crystal  case  theory  remark  result
4H-SiC (P63mc) with Te on 0.781% of the Si sites (3.8×10²⁰ cm⁻³)  periodic array of neutral dopants, site beside 4 C (hexagonal), at the undoped r2SCAN lattice, site symmetry 3m, no spin-orbit coupling  r2SCAN meta-GGA  not checked against measurements; another form is close in energy, and other methods may prefer it; other states lie between the host-like edges  calculated change in the band gap on doping (between the host-like band edges) 0.010 eV
Si–O bond cleavage in Si(OSiH3)(OH)2-OSiH3 (a cluster model of SiO2) by HCl in aqueous solution  explicit solvation by 3 extra waters, 1 molar etchant in preassociated form, associative channel  ωB97M-V/SMD//B3LYP-D4  this method missed its lab check; in ωB97M-V/SMD it lies below a neighboring minimum, so is no barrier from that side  Gibbs energy of the first transition state relative to the separated reactants (Si-Cl forms and 2 H transfers, 25 °C) 81.8 kJ/mol
rutile-type TiO2–SiO2 superlattice with (110) interfaces  1 and 3 cation planes in turn, stress-free, space group Pmm2, the ideal rutile cell's axes a ≤ b, single domain at 0 K and fixed strain  r2SCAN+rVV10 with PBEsol's Born charges and ε∞  this method missed its lab check; undoped rutile TiO2 comes out much too soft  mean static permittivity 18.5; static permittivity normal to the layers 16.5; static permittivity along a 18.3; static permittivity along b 18.3; static permittivity along c 19.0
aqueous cleavage of the Si-O bond of SiF3-OAs(OH)2 (a cluster model of arsenic-doped oxide) by water  associative pathway in pure water, 3 extra explicit H2O  r2SCAN-D4/SMD//B3LYP-D4  this method missed its lab check; in ωB97M-V/SMD it lies below a neighboring minimum, so is no barrier from that side  Gibbs energy of the second transition state relative to the separated reactants (H transfer, 25 °C) 0.6 kJ/mol; Gibbs energy of the third transition state relative to the separated reactants (H transfer, 25 °C) 7.3 kJ/mol